Calculated properties

Calculations on an O atom (bonded to 2 In and 2 Zn at 2.02 to 2.23 Å) in amorphous InGaZnO4 with a low mass density of 5.24 g cm⁻³ (quenched, defect-free, sample ID 4) with r2SCAN with semicore states (remark: such values missed their lab check; a learned potential made the glass) yield a ¹⁷O quadrupolar coupling constant C_Q of 1.56 MHz.